Simulation summary

Task: estimate the the study of doping limits (r2SCAN+rVV10, against HSE06's band edges) result for Cu2ZrSe3 (C2/m).
Answer: n-type doping limit below the conduction-band bottom 0.36 eV, p-type doping limit above the valence-band top 0.01 eV and higher doping limit 0.36 eV

Q: What does the study of doping limits (r2SCAN+rVV10, against HSE06's band edges) give for BaSe3 (barium triselenide) (P-421m, No. 113)?
A: The n-type doping limit below the conduction-band bottom is 0.25 eV and the p-type doping limit above the valence-band top is -0.40 eV.

Task: estimate the the study of doping limits (r2SCAN, against HSE06's band edges) result for ordoñezite (zinc antimonate).
Answer: n-type doping limit below the conduction-band bottom -1.44 eV, p-type doping limit above the valence-band top 1.56 eV and lower doping limit -1.44 eV

Q: What does the study of doping limits (r2SCAN, against HSE06's band edges) give for GaAl3Sb4 (P-43m, No. 215)?
A: The n-type doping limit below the conduction-band bottom is -0.45 eV and the p-type doping limit above the valence-band top is -0.54 eV.